First-principles data

Calculations on adsorbed MoO2Cl on Mo(110) with preadsorbed O at 8.0 atoms/nm² (1.12 nm² surface supercell) with r²SCAN+rVV10//rev-vdW-DF2 (remark: the same calculation in rev-vdW-DF2 missed its lab check on clean surfaces; the layer rearranges into a higher form than its reference, and a lower one may exist; an adsorbed state may be short-lived) yield a change in adsorption energy from the clean surface (positive if weaker) of 1.42 eV.
Calculations on atomic H adsorbed on Ru(0001) precovered with 2.5 CN per nm² (1.59 nm² cell) with RPBE//rev-vdW-DF2 (remark: the same calculation in rev-vdW-DF2 missed its lab check on clean surfaces; the clean surface's cell may differ in width) yield a change in adsorption energy from the clean surface (positive if weaker) of 0.04 eV.
With rev-vdW-DF2, we obtain for Rh(cyclo[C(CHCH3)CHCHCHCH]) adsorbed on Rh(111) precovered with 4.0 N per nm² (1.01 nm² surface supercell) (remark: this method missed its lab check on clean surfaces; it binds differently on the clean surface) a change in adsorption energy from the clean surface (positive if weaker) of 0.16 eV.
With rev-vdW-DF2, we obtain for NH2 on Ir(111) in the presence of preadsorbed EtCp (1.9 ligands/nm²) (1.61 nm² surface supercell) (remark: this method missed its lab check on clean surfaces; the clean surface's cell may differ in width) a change in adsorption energy from the clean surface (positive if weaker) of 0.31 eV.